compound & space group & case & method & remark & result \\
\hline
LaCu2Al3 & P6/mmm & Ag substituting for Cu, 1 in 18 & r²SCAN & - & substitution energy 0.31 eV \\
Ti5MoCo4 & P4/mmm & neutral V(Ti) center (site 1 of 3), simulation box of 40 atoms & r²SCAN & - & average DOS within approximately ±0.4 eV of the Fermi level 0.912 states/eV per atom \\
ZnInNO(010) surface & Pmc21 & d_slab = 17.4 Å & GGA-PBEsol & - & surface energy γ 1.61 J/m² \\
CdHg2SeTe2(100) surface & Imm2 & d_slab = 9.0 Å & HSE & - & EA 4.26 eV \\
LaYGa2 & P4/mmm & Sn(Ga) center, 1 in every 16 substituted & r2SCAN+SOC & - & average DOS within approximately ±0.4 eV of the Fermi level 0.492 states/eV per atom \\
FeBi2F8 & C2/m & (110) surface, 11.5 Å film & HISS & - & EA 2.32 eV \\
MgTl2MnF6 & Fm-3m & S(F) center, 1 in every 18 substituted & DD-RSH-CAM & doubtful & theoretical maximum bandgap in the neighbourhood of the Fermi energy 1.216 eV; total spin moment ms of the cell 16 Bohr magnetons \\
Ta2NiS4 & P-3m1 & 2D sheet, thickness of 2 layers & r2SCAN+rVV10 & doubtful: differences from other cells or methods may come from unequal k-meshes, smearings or other settings & maximum site-projected spin moment 0.927 Bohr magnetons \\
HgZn4STe4(11-20) surface & R3m & d_slab = 6.4 Å & r²SCAN & - & EA 3.63 eV \\
Ni2AlP(010) surface & P21/c & d_slab = 8.2 Å & HISS & - & WF 4.81 eV \\
Mo2Ir3Co3 & P-6m2 & - & LDA & - & average DOS within approximately ±0.4 eV of the Fermi level 0.906 states/eV per atom; spin polarization near the Fermi level 1.73 %; maximum site-projected spin moment 0.393 Bohr magnetons \\
LiNbIrAl(110) surface & F-43m & d_slab = 8.6 Å & vdW-DF-C09 & doubtful: it includes the strain energy of another functional's geometry & surface energy γ 2.60 J/m² \\